r2SCAN predicts that F segregated at the Σ7 (321)[-111] symmetric tilt grain boundary in fcc Rh (on a Rh site at a distance of 1.4 Å from the grain boundary plane, 1 solute atom per 0.81 nm² of boundary) (remark: this method missed its lab check) has an impurity segregation energy with respect to the substitutional position in bulk Rh (negative = attractive) of -0.86 eV.